First-principles data

## (1110)-oriented Zn₄BeS₅ surface (I4̄m2), terminated by Zn₄BeS₅ over Zn₄BeS₅, from the bulk band edges
HSE06 results
electron affinity: 2.98 eV

## Bi4GeS7 (P-3m1), (0001) surface, ending in S over Bi, S and Ge, from the bulk band edges
HSE06 results
electron affinity: 5.14 eV

## (001)-oriented CuCrHfS₄ surface (Imma), terminated by Cu over Cr₂S₄, from the bulk band edges
r²SCAN results
electron affinity: 4.95 eV

## (101̄0)-oriented La₃BeInS₇ surface (P6₃), terminated by half a layer of In over S, from the bulk band edges
r²SCAN results
electron affinity: 3.36 eV

## (0001)-oriented palmierite-type Ba₃Nb₂O₈ surface, terminated by Ba over 3 O, from the bulk band edges
HSE06 results
electron affinity: -0.69 eV

## SrTi4O8 (P-1), (001) surface, ending in half a plane of Sr over 3 O, from the bulk band edges
r2SCAN+U results
remark: The ionisation energy lies outside the usual range, so it may be wrong
electron affinity: 0.57 eV

## (102)-oriented Bi₂Cu₂O₂TeSe surface (P4mm), terminated by Cu over O and Se, from the bulk band edges
HSE06 results
electron affinity: 4.14 eV

## (11̄0)-oriented CoC₈O₄F₄·4H₂O surface (P1̄), terminated by half a layer of O over H, from the bulk band edges
r2SCAN+U+rVV10 results
electron affinity: 2.96 eV